Simulation summary

zinc indium gallium oxide (ZnInGaO₄) (No. 160), In-site Sr, ordered host, defect charge -1, defect density 1E20/cm³, carrier scattering of phonons omitted, direction-averaged; HSE06 (partly with r²SCAN force constants) + T-matrix and Boltzmann transport (remark: the same calculation in r2SCAN missed its lab check on dopants that give free carriers; the defect's scattering is probably a little low; the real, disordered material conducts heat much less well); κph at T = 200 K 39.0 W m-1 K-1; κph at T = 400 K 16.4 W m-1 K-1; κph at T = 600 K 10.3 W m-1 K-1
3C-SiC (No. 216), Mn interstitial, defects of charge +1 at 1 × 10²⁰ cm⁻³, no scattering by free electrons or holes; PBEsol (partly with r²SCAN force constants) + T-matrix and Boltzmann transport (remark: the same calculation in r2SCAN missed its lab check on dopants that give free carriers; the defect's scattering is probably a little low; may not be converged in the phonon mesh); κph at T = 200 K 358 W m-1 K-1; κph at T = 400 K 186 W m-1 K-1; κph at T = 600 K 130 W m-1 K-1